Computed values

We ran DFT-PBEsol on the (001) surface of NiB (Cmcm) (8.9 Å film) and found that its density of states within about 0.2 eV of the Fermi level is 0.320 states/eV per atom.
We ran DFT (LDA) on the (001) MoNi₄ surface (I4/m, no. 87) (thickness t = 7.0 Å) and found that its density of states within about 0.2 eV of the Fermi level is 1.007 states/eV per atom.
When a freestanding sheet of TaMo₂S₅Se (Cm, no. 8) (2-layer stack) is calculated with optB88-vdW, the density of states within about 0.2 eV of the Fermi level is 0.359 states/eV per atom.
When the (100) Cu₂Zn surface (C2/m, no. 12) (thickness t = 7.9 Å) is calculated with DFT (LDA), the density of states within about 0.2 eV of the Fermi level is 0.268 states/eV per atom.
We ran DFT-PBEsol on TiMoN₂ (P-3m1, no. 164) and found that its density of states within about 0.2 eV of the Fermi level is 0.269 states/eV per atom, its mean Fermi velocity is 3.680 10⁵ m/s, its shear modulus (Hill average) is 228.0 GPa, its Young's modulus (Hill average) is 557.6 GPa, its elastic constant C11 is 558.6 GPa and its elastic constant C12 is 199.5 GPa.
We ran DFT-r2SCAN on TaNb₃N₄ (Imm2, no. 44) and found that its density of states within about 0.2 eV of the Fermi level is 0.171 states/eV per atom.
When MnP-type palladium monosilicide (Pnma, no. 62) is calculated with DFT (LDA), the density of states within about 0.2 eV of the Fermi level is 0.236 states/eV per atom.
When the (010) surface of TaNb2CN2 (Imm2) (8.8 Å film) is calculated with DFT-r2SCAN, the density of states within about 0.2 eV of the Fermi level is 0.324 states/eV per atom.